Computed values

DFT-r2SCAN predicts that Al on the Si site at the (110) twin boundary in MnP-type NiSi (solute coverage 1.47 atoms/nm²) has a shortest Al-Ni distance of 2.39 Å, a shortest Al-Si distance of 2.52 Å, a Bader charge of the Al solute of 2.02 e and an expansion normal to the boundary, relative to the clean one of 0.00 Å.